{"formula": "orthorhombic CuZn2AlS4", "sg": "Pmn21", "xc": "DFT-HSE06", "magnetic moment [Bohr magnetons per atom]": 0.00}
{"formula": "orthorhombic Rb4NaVWO4F8", "sg": "Pmm2", "xc": "r2SCAN+rVV10", "magnetic moment [Bohr magnetons per atom]": 0.00}
{"formula": "L11 CoPt", "measured": "CoPt (CuAu type, P4/mmm): saturation moment per atom 1 μB (0 K, ordered state)", "xc": "DFT-r2SCAN", "magnetic moment [Bohr magnetons per atom]": 1.12}
{"formula": "tetragonal Ba2La3AsSe2S2", "sg": "I4/mmm", "xc": "DFT-r2SCAN", "magnetic moment [Bohr magnetons per atom]": 0.00}
{"formula": "monoclinic Dy5Os2O12", "sg": "C2/m", "xc": "DFT-r2SCAN", "remark": "4f moments left out", "magnetic moment [Bohr magnetons per atom]": 0.00}
{"formula": "trigonal Ba21OSe6S8F12", "sg": "P-31m", "xc": "DFT-r2SCAN", "magnetic moment [Bohr magnetons per atom]": 0.00}
{"formula": "trigonal Ni3Te4", "sg": "P-3m1", "xc": "DFT-r2SCAN", "remark": "the magnetic order is undecided", "magnetic moment [Bohr magnetons per atom]": 0.00}
{"formula": "Co3Sn4", "sg": "C2/m", "xc": "DFT-r2SCAN", "magnetic moment [Bohr magnetons per atom]": 0.00}
{"formula": "rhombohedral B6PoO12", "sg": "R-3", "xc": "DFT-r2SCAN", "magnetic moment [Bohr magnetons per atom]": 0.00}
{"formula": "monoclinic RbAgHfTe2S", "sg": "P21/m", "xc": "DFT-r2SCAN", "magnetic moment [Bohr magnetons per atom]": 0.00}
{"formula": "triclinic Zn3Ga4Ge3N10", "sg": "P1", "xc": "DFT-HSE06", "magnetic moment [Bohr magnetons per atom]": 0.00}
{"formula": "cubic CoCuGa2", "sg": "Fm-3m", "xc": "DFT-r2SCAN", "magnetic moment [Bohr magnetons per atom]": 0.00}
{"formula": "monoclinic Pb2Ta2O7 (lead pyrotantalate)", "sg": "C2/c", "xc": "r2SCAN+rVV10", "magnetic moment [Bohr magnetons per atom]": 0.00}
{"formula": "orthorhombic MgZn2O3", "sg": "Cmc21", "xc": "DFT-r2SCAN", "magnetic moment [Bohr magnetons per atom]": 0.00}
{"formula": "Mn8Pt7Be", "sg": "I4/mmm", "xc": "DFT-r2SCAN", "magnetic moment [Bohr magnetons per atom]": 0.00}
{"formula": "Sc3ZrP4", "sg": "C2/m", "xc": "DFT-r2SCAN", "magnetic moment [Bohr magnetons per atom]": 0.00}